Computed values

Within r2SCAN, the (111) surface of CaAu5 (F-43m) (another cut) is found to have a surface energy σ of 0.88 J m-2.

The (10-11) face of Ti2SiC (P63/mmc, #194) (another termination) was studied in r2SCAN, where its surface energy σ equals 2.39 J m-2.

The (210) face of AuO2 (P42/mnm, #136) was studied in r2SCAN, where its surface energy σ equals 0.83 J m-2.

Within r2SCAN, the (142) face of Be3AlPSe3 (Pmn21, #31) is found to have a surface energy σ of 0.69 J m-2.